Simulation summary

Compound & Space group & System & Method & Remark & Copper-63 quadrupolar coupling constant [MHz] \\
\hline
wurtzite OZn & P6$_3$mc, #186 & vacancy–copper defect pair ($\mathrm{V_{O}}$–$\mathrm{Cu_{Zn}}$), charge 0, spin 1/2, about Cs symmetry, nucleus: Cu with 3 O at 1.91 to 1.95 Å, part of the defect and with the most spin & r2SCAN on HSE06 geometries & not checked against measurements; this charge is never the stable one; the sign means little, as η is near 1 & 62.9 \\